Calculated properties

| Compound | Symmetry | System | Functional | Result |
|---|---|---|---|---|
| MgIn<sub>2</sub>SnAs<sub>4</sub> | #121 | holes | HSE06 + SOC | peak τ-scaled power factor σS²/τ at 300 K under the constraint abs(S) ≥ 100 μV K⁻¹ 6.4 ×10¹⁰ W/(m K² s); peak τ-scaled power factor σS²/τ at 600 K under the constraint abs(S) ≥ 100 μV K⁻¹ 26 ×10¹⁰ W/(m K² s) |
| thallium tetrafluoroaluminate | #15 | - | DFT (r2SCAN) | strongest IR peak position 649 cm^-1; integrated molar absorption coefficient of the strongest IR band 624 km/mol; total intensity of the IR-active modes 2096 km/mol; frequency of the highest polar LO mode 767 cm^-1 |
| beta-ThNa$_{2}$F$_{6}$ | - | - | DFT (r2SCAN) | minimum thorium–fluorine bond distance d<sub>min</sub> 2.27 Å; minimum sodium–fluorine bond distance d<sub>min</sub> 2.28 Å |
| KCaP<sub>3</sub>O<sub>9</sub> | #188 | electrons | r²SCAN + SOC | thermopower at 900 K for a doping level of 1e+18 cm⁻³ -559 μV/K; thermopower at 900 K for a doping level of 1e+19 cm⁻³ -362 μV/K; thermopower at 900 K for a doping level of 1e+20 cm⁻³ -178 μV/K |
| ThRh<sub>2</sub> | #194 | - | HSE06 + SOC | S<sub>undoped</sub>(300 K) with DOS scattering 51 μV/K; S<sub>undoped</sub>(600 K) with DOS scattering 80 μV/K; S<sub>undoped</sub>(900 K) with DOS scattering 78 μV/K |
| SrCaS2 | R-3m | holes | r²SCAN + SOC | peak τ-scaled power factor σS²/τ at 300 K under the constraint abs(S) ≥ 100 μV K⁻¹ 9.5 ×10¹⁰ W/(m K² s) |
| Hf3Pt4Bi2Sb2 | I-42m | - | HSE06 + SOC | intrinsic electrical conductivity in the a direction divided by the relaxation time at 600 K 0.0080 ×10¹⁸ per Ω m s; intrinsic electrical conductivity in the a direction divided by the relaxation time at 900 K 0.14 ×10¹⁸ per Ω m s; c-axis electrical conductivity per relaxation time σ/τ of the undoped material at 600 K 0.0015 ×10¹⁸ per Ω m s; c-axis electrical conductivity per relaxation time σ/τ of the undoped material at 900 K 0.031 ×10¹⁸ per Ω m s |
| rooseveltite (bismuth arsenate) | - | electrons | HSE06 + SOC | thermopower at 900 K for a doping level of 1e+18 cm⁻³ -715 μV/K; thermopower at 900 K for a doping level of 1e+19 cm⁻³ -517 μV/K; thermopower at 900 K for a doping level of 1e+20 cm⁻³ -320 μV/K; thermopower at 900 K for a doping level of 1e+21 cm⁻³ -134 μV/K |
| Zn<sub>3</sub>P<sub>2</sub>S<sub>8</sub> | #118 | at 300 K | DFT (r2SCAN) | lattice thermal conductivity along the a axis within a single 100 nm grain 2.1 W m⁻¹ K⁻¹; single-grain lattice thermal conductivity κ<sub>l</sub> (b axis, 100 nm grain) 2.1 W m⁻¹ K⁻¹; κ<sub>L</sub> ∥ c (within one 100 nm grain) 3.0 W m⁻¹ K⁻¹ |
| dysprosium orthogallate | #62 | at 600 K | DFT (r2SCAN) | cubic force at classical thermal amplitudes (% of harmonic) 20; four-phonon scattering as a percentage of all scattering of heat-carrying phonons 12; percentage of κ<sub>lat</sub> carried by phonon coherences 20 |
| Mg<sub>2</sub>OSe | #59 | electrons | r²SCAN + SOC | thermopower at 300 K for a doping level of 1e+18 cm⁻³ -328 μV/K; thermopower at 300 K for a doping level of 1e+19 cm⁻³ -155 μV/K; thermopower at 300 K for a doping level of 1e+20 cm⁻³ -75 μV/K |
| CaMgS2 | R-3m | - | DFT (r2SCAN) | Fröhlich coupling constant α for electrons 1.56; E<sub>b</sub> (electron polaron) 74 meV; conduction-band polaron mass 0.63 mₑ; Fröhlich α (holes) 1.90; hole polaron stabilization energy 91 meV; hole effective mass including the polaron correction 1.0 mₑ |
| ordered InAs<sub>0.25</sub>P<sub>0.75</sub> | #38 | - | r²SCAN and r²SCAN+rVV10 | n (E ∥ a) 3.206; refractive index for light polarized along the b axis 3.202; n (E ∥ c) 3.199 |
| LaO(O<sub>2</sub>) | #63 | - | DFT (r2SCAN) | distance between nearest oxygen atoms 1.32 Å; minimum lanthanum–oxygen bond distance d<sub>min</sub> 2.33 Å |
| magnesium peroxide | #205 | - | hybrid DFT (HSE06) | electronic dielectric constant 2.76; RI 1.66; refractive index anisotropy (Δn) 0.000; below-gap reflectance 0.062; optical polarizability 2.49 Å³ per formula unit |
| Co<sub>5</sub>AlO<sub>8</sub> | #166 | - | r²SCAN+U | Co RMS displacement per axis at 298 K 0.056 Å; Al RMS displacement per axis at 298 K 0.058 Å; O RMS displacement per axis at 298 K 0.063 Å |